Simulation summary

When the initial uptake of HfCl4 after the inhibitor pyridine (100 Pa; a layer with a one-molecule gap in each cell wherever it stays) on Cu(111) (clean) vs. a-TiO₂ (4.1 OH nm⁻²) (precursor at 10 Pa) is calculated with transition-state theory on rev-vdW-DF2//r2SCAN+rVV10 (no better than guessing on published processes) (remark: this method missed its lab check on sticking probabilities; first steps on ideal surfaces, not a film's selectivity; one patch of a glass that a learned potential made; the limits are for a further step that takes 1 s or no time; this approach missed its lab check on selectivity; uptake on Cu(111) is rough; uptake on TiO2 may be too high), the lower bound on the uptake rate on Cu(111) relative to that on TiO₂ at 150 °C, as log10 is -8.8, the lower bound on the uptake rate on Cu(111) relative to that on TiO₂ at 250 °C, as log10 is -10.2, the lower bound on the uptake rate on Cu(111) relative to that on TiO₂ at 350 °C, as log10 is -11.1, the upper limit of log10 of the uptake rate on Cu(111) over that on TiO₂ at 150 °C is 0.0, the upper limit of log10 of the uptake rate on Cu(111) over that on TiO₂ at 250 °C is 0.0 and the upper limit of log10 of the uptake rate on Cu(111) over that on TiO₂ at 350 °C is -0.1.